First-principles data

Compound, Space group, Case, Method, Lowest zone-centre optical mode frequency calculated with r2SCAN (negative if imaginary) [cm^-1], "ω_max(Γ) (r2SCAN, no LO-TO splitting) [cm^-1]", "ω_min at cell-doubling q-points (r2SCAN, negative if imaginary) [cm^-1]", "Wavenumber of the largest imaginary mode at the r²SCAN level (written as negative, 0 if absent) [cm^-1]", Maximum phonon energy ħω_max (r²SCAN) [cm^-1], Mean phonon wavenumber at the r²SCAN level [cm^-1]
Lu2W3O12, No. 167, -, "r2SCAN, harmonic", 29, 1022, 29, 0, 1022, 364
Li2SiO3, No. 36, -, "r2SCAN, harmonic", 210, 1036, 119, 0, 1147, 488
Li2CuNi7TiO11, No. 1, -, "harmonic phonons (r2SCAN, with PBEsol+U's Born charges)", 134, 612, 59, 0, 648, 327
Sc4Si3Se, Cmcm, -, "r2SCAN, harmonic", 56, 390, 28, 0, 390, 234
TmRhTe, No. 216, element: Te, "r2SCAN+rVV10, harmonic", 148, 159, 80, 0, 184, 129
DyFeB4, Cmmm, -, "r2SCAN, harmonic", 145, 942, 112, 0, 950, 477